DFT results

Crystal & Case & Method & Remark & H dissociation energy to an interstitial site 5.1 Å into a-Al2O3, EF at the GaN VBM (positive if bound) [eV] & E_bind(H) referenced to H interstitial 5.1 Å deep in a-Al2O3, EF = (EV + EC)/2 of GaN, positive for binding [eV] \\
\hline
V_O + H near the Al2O3/GaN(0001) interface & GaN(0001)/a-Al2O3, Ga face, interface 1, distance 2.7 Å into a-Al2O3 & HSE06 hybrid DFT & one site in one model; includes a wider rearrangement of the stack; a lower structure may be missing; the passivant doesn't stay bonded at the defect; its depth differs with its charge; not checked against measurements & -1.63 & -1.63 \\